Calculated properties

Q: What does r2SCAN+rVV10 give for a C atom (bonded to H, 2 C and Hf; one of 8 alike) of intact adsorbed Hf(MeCp)2Me(OMe) on dehydrated amorphous SiO2 surface exposing strained silicon atoms and bearing 1.4 free OH groups per square nanometer (coverage = 0.69/nm2) (remark: one small patch, and a learned potential made the glass; the surface is metastable, as it has a lower form)?
A: The bonded C–H distance is 1.08 Å, the lower end of the C–C bond-length range is 1.41 Å, the C-C bond length (max) is 1.42 Å, the bonded C–Hf distance is 2.49 Å and the Δz above the uppermost heavy atom of the adsorbate-free surface is 0.5 Å.